Calculated properties

1. a-SiO2 with a surface OH coverage of 4.1 per nm², reaction O-[C3H9Si]* + CoCp2 → O-Co(C5H5)* + [C3H9Si]C5H5 (CoCp2 = bis(cyclopentadienyl)cobalt) at a full inhibitor layer of (dimethylamino)trimethylsilane (bound by SiMe3(NMe2) + H* → SiC3H9* + C2H7N; 2.8 per nm²), less one molecule per cell,, 1.45 nm² cell, gas at 10 Pa: transition-state theory on r2SCAN+rVV10 (remark: not checked against measurements; a structure isn't fully relaxed; from a constrained structure, not a true saddle; one patch of a glass that a learned potential made; the final products' energy is unknown; the slab has a lower form; with estimated vibrations) base-10 logarithm of the per-site net rate in s⁻¹ at 150 °C, assuming no competing reactions -31.8, base-10 logarithm of the per-site net rate in s⁻¹ at 250 °C, assuming no competing reactions -26.0, base-10 logarithm of the per-site net rate in s⁻¹ at 350 °C, assuming no competing reactions -22.0
2. a-Al2O3 with a surface OH coverage of 7.2 per nm², reaction O-H* + MoO2Cl2 → O-MoO2Cl* + HCl at a full inhibitor layer of hexafluoroacetylacetone (enol) (bound by Hhfac + OH* → C5HO2F6* + H2O; 2.7 per nm²), less one molecule per cell,, 1.11 nm² cell, gas at 10 Pa: transition-state theory on optB88-vdW//r2SCAN+rVV10 (remark: not checked against measurements; one patch of a glass that a learned potential made; the slab has a lower form; with estimated vibrations) base-10 logarithm of the per-site net rate in s⁻¹ at 250 °C, assuming no competing reactions -1.8, base-10 logarithm of the per-site net rate in s⁻¹ at 400 °C, assuming no competing reactions -2.0, base-10 logarithm of the per-site net rate in s⁻¹ at 550 °C, assuming no competing reactions -2.1
3. bare Mo(110), reaction Mo(MeCp)(CO)2(NO) → O* + C8H7MoNO2* (Mo(MeCp)(CO)2(NO) = dicarbonyl(methylcyclopentadienyl)(nitrosyl)molybdenum) at a full inhibitor layer of (dimethylamino)trimethylsilane (bound by SiMe3(NMe2) → SiC5H14N* + ½ H2; 2.0 per nm²), 1.54 nm² cell, gas at 10 Pa: transition-state theory on rev-vdW-DF2//r2SCAN+rVV10 (remark: not checked against measurements; from a constrained structure, not a true saddle; the inhibitors move aside, over an unknown barrier; the rate leaves out the wait in a deeper state, so may be far too fast; the top may be a constrained point on the way into the layer; with estimated vibrations) base-10 logarithm of the per-site net rate in s⁻¹ at 150 °C, assuming no competing reactions -2.6, base-10 logarithm of the per-site net rate in s⁻¹ at 250 °C, assuming no competing reactions -2.5, base-10 logarithm of the per-site net rate in s⁻¹ at 350 °C, assuming no competing reactions -2.4
4. clean (110) facet of W, reaction AlEt3 → AlEt2* + Et* (AlEt3 = triethylaluminium), 1.13 nm² cell, gas at 10 Pa: transition-state theory on rev-vdW-DF2//r2SCAN+rVV10 (remark: this method missed its lab check on sticking probabilities; a lower path may exist; a lower, reacted state exists; the saddle may be that of another motion) base-10 logarithm of the per-site net rate in s⁻¹ at 150 °C, assuming no competing reactions 4.4, base-10 logarithm of the per-site net rate in s⁻¹ at 250 °C, assuming no competing reactions 4.3, base-10 logarithm of the per-site net rate in s⁻¹ at 350 °C, assuming no competing reactions 4.3, base-10 logarithm of the per-site net rate in s⁻¹ at 450 °C, assuming no competing reactions 4.0
5. clean (111) facet of Cu, reaction Hf(NMe2)4 → Hf(NMe2)3* + NMe2* (Hf(NMe2)4 = tetrakis(dimethylamido)hafnium) at a full inhibitor layer of acetic acid (bound by AcOH → C2H3O2* + ½ H2; 6.7 per nm²), less one molecule per cell,, 1.48 nm² cell, gas at 10 Pa: transition-state theory on r2SCAN+rVV10 (remark: not checked against measurements; the inhibitors move aside, over an unknown barrier; the product can fall back, so it assumes a further step that takes 1 s; with estimated vibrations) base-10 logarithm of the per-site net rate in s⁻¹ at 150 °C, assuming no competing reactions -13.7, base-10 logarithm of the per-site net rate in s⁻¹ at 250 °C, assuming no competing reactions -14.6, base-10 logarithm of the per-site net rate in s⁻¹ at 350 °C, assuming no competing reactions -15.2
6. a-HfO2 with a surface OH coverage of 6.7 per nm², reaction Hf(NMe2)4 → HfC8H24N4(H)* (in which the surface's O-H bond parts, with what it took from the surface in brackets; Hf(NMe2)4 = tetrakis(dimethylamido)hafnium) at a full inhibitor layer of pyrrole (bound by pyrrole + OH* → C4H4N* + H2O; 3.3 per nm²), 1.19 nm² cell, gas at 10 Pa: transition-state theory on rev-vdW-DF2//r2SCAN+rVV10 (remark: not checked against measurements; from a constrained structure, not a true saddle; one patch of a glass that a learned potential made; the product can fall back, so it assumes a further step that takes 1 s; the top may be a constrained point on the way into the layer; with estimated vibrations) base-10 logarithm of the per-site net rate in s⁻¹ at 150 °C, assuming no competing reactions -5.0, base-10 logarithm of the per-site net rate in s⁻¹ at 250 °C, assuming no competing reactions -7.9, base-10 logarithm of the per-site net rate in s⁻¹ at 350 °C, assuming no competing reactions -10.0
7. TiN (100), bare, reaction [C2H3O2]* + MoCp2H2 → H* + [C2H3O2]MoH(C5H5)2* (MoCp2H2 = bis(cyclopentadienyl)dihydridomolybdenum) at a full inhibitor layer of acetic acid (bound by AcOH → C2H3O2* + ½ H2; 5.6 per nm²), less one molecule per cell,, 1.78 nm² cell, gas at 10 Pa: transition-state theory on optB88-vdW//r2SCAN+rVV10 (remark: not checked against measurements; a spectator ligand has slipped on or left its metal; from a constrained structure, not a true saddle; the constraint may raise the top; the product can fall back, so it assumes a further step that takes 1 s; with estimated vibrations) base-10 logarithm of the per-site net rate in s⁻¹ at 150 °C, assuming no competing reactions -29.6, base-10 logarithm of the per-site net rate in s⁻¹ at 250 °C, assuming no competing reactions -25.3, base-10 logarithm of the per-site net rate in s⁻¹ at 350 °C, assuming no competing reactions -23.4
8. amorphous Si3N4 surface with 4.3 NH2 nm⁻² and 4.3 NH nm⁻², reaction N-H* + Hf(NMe2)4 → N-Hf(NMe2)3* + HNMe2 (Hf(NMe2)4 = tetrakis(dimethylamido)hafnium) at a full inhibitor layer of HCOOH (bound by HCOOH + NH2* → CHO2* + NH3; 4.3 per nm²), 1.16 nm² cell, gas at 10 Pa: transition-state theory on HSE06-D3(BJ)//r2SCAN+rVV10 (remark: not checked against measurements; an unconfirmed saddle; its edge-sharing tetrahedra may be unusually reactive; one patch of a glass that a learned potential made; the separated products may be too high; the slab has a lower form; with estimated vibrations) base-10 logarithm of the per-site net rate in s⁻¹ at 150 °C, assuming no competing reactions -0.6, base-10 logarithm of the per-site net rate in s⁻¹ at 250 °C, assuming no competing reactions -1.3, base-10 logarithm of the per-site net rate in s⁻¹ at 350 °C, assuming no competing reactions -1.8